Q: What does PBE give for Si substituting for Al in InGaAlAs3 in P3m1 (25% Si) (remark: doubtful)?
A: The net spin moment of the cell is 0.015 μB and the largest spin moment on one atom is 0.001 μB.

Q: What does r2SCAN give for C substituting for N (site 4 of 4) in ScAl5N6 in R3 (1 in 12)?
A: The net spin moment of the cell is 1 μB and the largest spin moment on one atom is 0.273 μB.